Calculated properties

an α-In2Se3-type monolayer of Ga2Se3, at -2% biaxial strain, uniform polarization reversal at fixed lattice, starting with the fourfold metal below and sixfold above, s is the path length over all atoms by r2SCAN+rVV10 (remark: not checked against measurements) -> electrostatic potential difference at s = 0.32 Å (top vacuum minus bottom vacuum) -1.30 V, electrostatic potential difference at s = 0.63 Å (top vacuum minus bottom vacuum) -1.18 V, electrostatic potential difference at s = 0.95 Å (top vacuum minus bottom vacuum) -1.00 V, electrostatic potential difference at s = 1.23 Å (top vacuum minus bottom vacuum) -0.78 V, electrostatic potential difference at s = 1.51 Å (top vacuum minus bottom vacuum) -0.53 V, electrostatic potential difference at s = 1.9 Å (top vacuum minus bottom vacuum) -0.22 V